Simulation summary

- Ru$_{2}$Ni(001) surface [Cmcm], 4.2 Å film: PBEsol surface energy 2.67 J/m²